Compound; Symmetry; Theory; Remark; Result
Hf3NiC; Cmcm; GGA-PBEsol; -; bulk modulus 169 GPa
Al1 Ga1 In1 P3; I4mm; PET-MAD-S 1.6 (machine-learned potential); without LO-TO splitting; highest phonon wavenumber at q = 0 (without LO–TO splitting) 387 1/cm